Task: estimate the HSE06 result for Ag1 Cu3 S8 Si2 Zn2 [#1].
Answer: density 4.068 g/cm³, mean distance to the nearest neighbour 2.214 Å, lattice constant a 6.224 Å, lattice constant b 6.596 Å, lattice constant c 7.378 Å and mean distance from Cu to its 4 nearest neighbours 2.335 Å

Task: estimate the PBEsol result for intermetallic ZrHfTa3Co [#139].
Answer: density 13.81 g/cm³, mean distance to the nearest neighbour 2.780 Å, lattice constant a 4.530 Å, lattice constant c 20.42 Å, mean distance from Hf to its 12 nearest neighbours 2.909 Å and mean distance from Ta to its 12 nearest neighbours 2.968 Å

Q: What does r²SCAN give for intermetallic Hf3ZrTi2Ag6 [#35]?
A: The density is 10.17 g/cm³, the mean distance to the nearest neighbour is 2.830 Å, the lattice constant a is 4.786 Å, the lattice constant b is 14.39 Å, the lattice constant c is 6.494 Å and the mean distance from Zr to its 14 nearest neighbours is 3.114 Å.

Q: What does r²SCAN give for As1 Ba2 In2 P1 [#31]?
A: The density is 5.392 g/cm³, the mean distance to the nearest neighbour is 2.851 Å, the lattice constant a is 5.052 Å, the lattice constant b is 7.824 Å, the lattice constant c is 9.508 Å and the mean distance from P to its 2 nearest neighbours is 2.673 Å.

Task: estimate the PBEsol result for L12 FeNi3 [#221].
Answer: density 9.086 g/cm³, mean distance to the nearest neighbour 2.465 Å, lattice constant a 3.487 Å, mean distance from Ni to its 12 nearest neighbours 2.465 Å and mean distance from Fe to its 12 nearest neighbours 2.465 Å
In experiments on FeNi3 (Pm-3m), a = 3.552 Å (ordered Cu3Au type).

Q: What does HSE06+D3 give for Br1 H8 I1 N2 [#99]?
A: The density is 2.646 g/cm³, the mean distance to the nearest neighbour is 1.273 Å, the lattice constant a is 5.931 Å, the mean distance from I to its 4 nearest neighbours is 2.564 Å and the mean distance from Br to its 4 nearest neighbours is 2.392 Å.

Q: What does HSE06 give for As4 Cd1 Ga1 In1 Si1 [#82]?
A: The density is 5.255 g/cm³, the mean distance to the nearest neighbour is 2.445 Å, the lattice constant a is 5.903 Å, the lattice constant c is 11.33 Å, the mean distance from In to its 4 nearest neighbours is 2.634 Å and the mean distance from Ga to its 4 nearest neighbours is 2.467 Å.

Task: estimate the PBEsol result for intermetallic ScCoPt2 [#123].
Answer: density 14.13 g/cm³, mean distance to the nearest neighbour 2.729 Å and mean distance from Co to its 12 nearest neighbours 2.738 Å